Simulation summary

* magnesium monoxide, complex formed by a Sc substitutional on Mg and an interstitial H atom, charge +1, spin 1/2, about C3v symmetry, nucleus: Mg with 6 O at 2.06 to 2.14 Å, 3.62 Å from the atom with the most spin, mean of 6 alike: DD-PBE0 on HSE06 geometries (remark: this charge is never the stable one; the isotropic part lacks core polarization) isotropic part of the ²⁵Mg hyperfine tensor -0.62 MHz, ²⁵Mg axial hyperfine parameter b (A∥ = a + 2b) -0.14 MHz